Computed values

DFT-r2SCAN gives Ag2BrCl (space group R-3m) a mean electron effective mass of 0.25 electron masses.

DFT-r2SCAN predicts that hexagonal CsTaS₃ (space group P6₃mc) has a mean electron effective mass of 1.79 electron masses.